First-principles data

Q: What does DFT (PBEsol) give for Cs2TlCl3 [No. 71] (+0.75% biaxial strain in the (001) plane)?
A: The volume is 37.9 Å³ per atom.

Task: estimate the r2SCAN+SOC result for Sr2Ag3In [No. 8] (at 3 GPa).
Answer: volume 25.0 Å³ per atom